According to DFT-PBEsol, MgCu2SnTe4 (P-42m) has a bulk modulus of 49 GPa.